Q: What does r2SCAN+rVV10 give for La$_8$AgSn$_2$ in #12?
A: The formation energy is -0.42 eV per atom.

Task: estimate the HISS result for a 2D form of Cr$_2$Te$_2$BrI in #25 (number of layers: 2).
Answer: calculated band gap 0.00 eV

Task: estimate the OFR2 result for Pb$_7$GaSn in #149.
Answer: formation energy 0.03 eV per atom

Q: What does HSE06+D3 give for a sheet of In4Se3S in P2/m (2 layers)?
A: The calculated band gap is 1.97 eV.

Task: estimate the HSE06+D3(BJ) result for Hf$_2$NbTe$_6$ in #12 (remark: doubtful: it includes the strain energy of another functional's geometry).
Answer: formation energy -0.75 eV per atom

Task: estimate the r2SCAN result for HfTaSi in #139.
Answer: formation energy -0.70 eV per atom

Task: estimate the HSE06 result for Fr$_2$PoCl$_4$Br$_2$ in #139.
Answer: calculated band gap 3.87 eV

Task: estimate the MS-PBEl result for yttrium substituting for ruthenium (Y$_{Ru}$) in CsCl-type TiRu (substituted fraction x = 1/16) (remark: doubtful: it includes the strain energy of another functional's geometry).
Answer: substitution energy 4.77 eV

Task: estimate the PBEsol result for thallium substituting for cadmium (Tl$_{Cd}$) in Cu$_2$CdSiS$_2$Se$_2$ in #5 (substituted fraction x = 1/4).
Answer: substitution energy 1.13 eV

Task: estimate the PET-MAD-S 1.6 (machine-learned potential) result for P substituting for S (next to 2 La and 4 Y) in La3Y5S8 in R-3m (1 in 16).
Answer: substitution energy 0.73 eV

Task: estimate the PBEsol result for Mg3Zn5CdSe9 in P31m.
Answer: volume 24.2 Å³ per atom

Q: What does PBEsol+DMFT give for a (010)-oriented slab of Ru$_2$CuAl$_3$ (film thickness ~12 Å, {110}-oriented with respect to the parent cubic axes, Ir in place of the outermost Ru)?
A: The largest lasting moment of a d shell in the paramagnet is 0.066 μB, the largest instantaneous moment of a d shell is 1.347 μB and the mass enhancement of the quasiparticles is 1.038.